{"formula": "InAlN2", "sg": "R3m, #160", "case": "(11-20) surface plane, 10.0 Å film", "xc": "DFT (PBE)", "electron affinity [eV]": 4.3}
{"formula": "GeSiO4", "sg": "Cmmm", "case": "(100) surface, 15.3 Å film", "xc": "RPBE", "electron affinity [eV]": 5.2}
{"formula": "ZrO2", "sg": "P42/nmc, #137", "case": "(100) surface plane, 9.1 Å film", "xc": "DFT-LDA", "electron affinity [eV]": 2.6, "observed": "ZrO2 (phase not stated): electron affinity 2.5 eV"}
{"formula": "β-Nb3Br8", "case": "two-dimensional crystal, 2 layers", "xc": "PW91", "electron affinity [eV]": 4.1}
{"formula": "YScInN3", "sg": "I4mm, #107", "case": "(110) surface plane, 4.7 Å film", "xc": "DFT (PBEsol)", "electron affinity [eV]": 3.2}
{"formula": "collapsed tetragonal CaFe2As2", "sg": "I4/mmm, #139", "case": "(101) surface plane, 3.7 Å film", "xc": "DFT (PBEsol)", "remark": "doubtful", "electron affinity [eV]": 4.5}
{"formula": "β-NaFeO2-type ZnGeN2", "case": "(100) surface plane, 13.8 Å film", "xc": "DFT (PBE)", "electron affinity [eV]": 4.5}
{"formula": "K3P", "sg": "P63/mmc, #194", "case": "(0001) surface plane, 15.2 Å film", "xc": "PBE+D3", "electron affinity [eV]": 1.9}